Relaxed structures from a DFT study of a free-standing (101) film of 6 cation layers cut from tetragonal (P42/nmc) HfO2; indexed on a 3.6 × 3.6 × 5.2 Å cell, bare, doped with 2 Lu for Hf and 1 O vacancy per 45 Å² cell

They can include metastable forms, forms that only their symmetry keeps from distorting, and reference structures, such as a clean host or a free molecule. Many lattices were held, and may come from another functional. Learned potentials proposed many of the starting structures, and made any amorphous part.

A film (22 Hf, 2 Lu and 47 O atoms), relaxed in r2SCAN+rVV10:
71
Lattice="7.1306 0 0 3.5653 6.2695 0 0 0 30.7" pbc="T T F"
O 7.7 6.092 7.005
O 7.16 0.439 7.09
O 5.154 3.593 7.219
O 8.938 3.58 7.629
Hf 5.253 1.247 7.876
Hf 6.925 4.495 7.949
Hf 3.572 4.748 8.004
Hf 1.478 1.566 8.219
O 5.368 5.816 8.655
O 3.521 1.752 8.807
O 6.841 2.447 8.773
O 9.419 6.027 9.158
O 4.027 4.111 9.894
O 7.191 4.689 9.952
O 1.489 1.553 10.293
Hf 5.245 5.636 10.82
O 5.33 1.689 10.937
Hf 3.363 2.43 10.906
Hf 7.022 2.805 11.011
Hf 8.712 5.855 11.102
O 3.29 0.399 11.648
O 8.936 3.814 11.558
O 3.559 6.017 11.833
O 5.825 4.117 12.011
O 7.51 2.189 12.934
O 3.545 2.619 12.97
O 8.646 5.82 13.253
Hf 8.868 3.668 13.726
Hf 6.951 0.408 13.919
O 5.351 6.018 13.921
Hf 3.497 0.8 14.001
Lu 5.282 3.791 14.073
O 5.409 1.667 14.581
O 3.273 4.628 14.771
O 7.338 4.241 14.899
O 2.129 2.176 15.053
O 3.619 0.441 16.065
O 7.221 0.508 16.095
O 5.272 3.703 16.293
Lu 5.395 1.576 16.777
Hf 1.833 1.481 16.937
Hf 7.058 4.735 16.872
Hf 3.689 4.817 16.931
O 7.462 2.787 17.457
O 8.901 5.402 17.523
O 3.358 2.69 17.645
O 5.434 5.799 17.617
O 5.587 1.467 18.935
O 3.683 4.804 19.02
O 1.635 1.433 19.194
O 7.046 4.677 19.18
Hf 7.129 2.649 19.696
Hf 3.539 2.643 19.755
Hf 8.937 5.712 19.794
Hf 5.341 5.72 19.88
O 3.685 0.658 20.417
O 9.025 3.674 20.383
O 5.24 3.524 20.526
O 7.068 0.255 20.763
O 7.202 2.599 21.747
O 5.648 5.592 21.92
O 3.464 2.58 22.009
O 8.607 5.548 21.972
Hf 3.561 0.658 22.559
Hf 8.778 3.607 22.645
Hf 5.428 3.586 22.667
Hf 7.141 0.412 22.761
O 5.413 1.476 23.339
O 1.704 1.39 23.427
O 3.624 4.721 23.361
O 7.091 4.147 23.695
